At the MS0 level, indium on the gallium site (In$_{\mathrm{Ga}}$) (site 2 of 2) in Sc$_{5}$Ga$_{3}$ (C2/m, #12) (1 of 12 replaced) (remark: doubtful: it includes the strain energy of another functional's geometry) shows an energy of substitution of 0.41 eV.